Calculated properties

When an O vacancy with added 2 H near the interface of SiO2 on Si(001) (model 2) (1.4 Å into the a-SiO2 from interface 1) is calculated with r²SCAN (remark: one site in one model; shallow levels aren't counted), the thermodynamically stable charge state across the entire band gap of Si is 0.00 e.
When a regular Si atom (as a self-trapping site) near the interface of HfO2/SiO2 on Si(001) (model 2) (2.3 Å into amorphous SiO2 from interface 3 (second SiO2/HfO2 interface), site bonded to 4 O) is calculated with r²SCAN (remark: one site in one model; shallow levels aren't counted), the thermodynamically stable charge state across the entire band gap of Si is 0.00 e.